Simulation summary

Formula; Symmetry; Case; Functional; Result
tetragonal Fr₂AsOCl₄F; I4mm, no. 107; -; PBEsol; volume 28 Å³ per atom
orthorhombic W₂V₂CN₃; Cmmm, no. 65; cell parameters taken from Ti₂V₂CN₃; HSE06; calculated band gap 0.0 eV